(110)-oriented Si with an otherwise H-saturated surface, reaction Si2Cl6(g) → SiCl3* + SiCl3* (dissociative adsorption) at two bonded surface atoms (bare Si and bare Si), 1.25 nm² cell by RPBE//r2SCAN+rVV10 (remark: not checked against measurements) => reaction energy (from the separated reactants to the product) 0.00 eV
InGaZnO₄ (amorphous), In atom (neighbours O at 2.15, 2.18, 2.18, 2.26 and 2.30 Å; H at 1.89 Å; nearest metal Ga at 3.02 Å; 1.89 Å from the defect) at interstitial H (charge -1; as H on metal; nearest metals In at 1.9 Å, In at 1.9 Å, Ga at 2.8 Å, Ga at 2.8 Å and Zn at 3.2 Å) by HSE06 on r2SCAN geometries (remark: such values missed their lab check, which had only other elements; a learned potential made the glass; usually not the lowest form at this charge; includes a lasting rearrangement of the glass) => quadrupole coupling C_Q of ¹¹⁵In 118 MHz, field-gradient asymmetry η 0.10
gas-phase dissociation Rh(hfac)(C2H4)2 → Rh(C2H4)2 + hfac, hfac: hexafluoroacetylacetonato by B2GP-PLYP-D3(BJ)//ωB97X-D3(BJ) (remark: not checked against measurements) => bond dissociation energy at 0 K 4.39 eV
TiSi₂ (Fddd), freestanding 1.7-nm-thick (001)-oriented thin film, with a the shortest axis and c the longest, 8 atomic layers, with 5.1 H atoms/nm² adsorbed in an ordered layer on the top face, 300 K, current along [100] by r2SCAN (remark: not checked against measurements) => ballistic conductance per width 10.4 G₀/nm, ballistic conductance per cross-sectional area 0.472 ×10¹⁵ S/m², ratio to the bulk's ballistic conductance per area 0.705, ratio to the bulk's conductivity (at the same constant relaxation time) 0.512, ratio to the clean film's ballistic conductance (along the same crystal direction) 0.907